First-principles data

crystal	space group	system	measured	functional	remark	result
monoclinic Na2TlInS4	P2/m	-	-	HSE	-	calculated widest gap near the Fermi level 1.517 eV; calculated gap between filled and empty levels 1.517 eV
Ca2Mg6Y	P6/mmm	(11-20) surface, 13.6 Å film	-	GGA-PBEsol	-	work function 3.64 eV
tetragonal Nb5Se4(101) surface	I4/m	6.4 Å slab	-	HSEsol	-	work function 3.90 eV
TiMo6Al	C2/m	-	-	LDA	-	density of states within about 0.4 eV of the Fermi level 0.733 states/eV per atom
rhombohedral SrMgAuAg	R3m	-	-	GGA-PBEsol	without LO-TO splitting	highest zone-center phonon frequency 262 cm-1
RuFeRhGa	F-43m	(110) surface, 6.3 Å film	-	WC	doubtful: it includes the strain energy of another functional's geometry	surface energy 2.41 J/m2
tetragonal Cu2VSe4	P-42m	-	-	vdW-DF	-	calculated band gap 0.00 eV
tetragonal Nb3Si2	P4/mbm	Cr_Nb defect (6-fold site), substituted fraction x = 1/18	-	HSE	doubtful: it includes the strain energy of another functional's geometry	substitution energy 1.71 eV
orthorhombic Ni2MoGe3(110) surface	Pmc21	9.8 Å slab	-	BEEF-vdW	-	density of states within about 0.2 eV of the Fermi level 0.492 states/eV per atom
tetragonal Au4Cu(101) surface	I4/mmm	5.7 Å slab	Cu0.2Au0.8 (alloy): mean surface energy 1.14 J/m² (1123 K)	SOGGA	doubtful: it includes the strain energy of another functional's geometry	surface energy 1.20 J/m2
rhombohedral Ti2Ni2Zn3(10-11) surface	R-3m	10.7 Å slab	-	r²SCAN	-	surface energy 2.10 J/m2
zinc-blende cadmium sulfide	F-43m	-	CdS (P63mc): longitudinal speed of sound 4.5 km/s (single crystal, 300 K, piezoelectrically active mode); CdS (wurtzite, P63mc): transverse speed of sound 1.84 km/s, Debye temperature 219 K (0 K)	HSE	-	longitudinal speed of sound in a polycrystal 4.239 km/s; transverse speed of sound in a polycrystal 2.000 km/s; elastic Debye temperature 227.7 K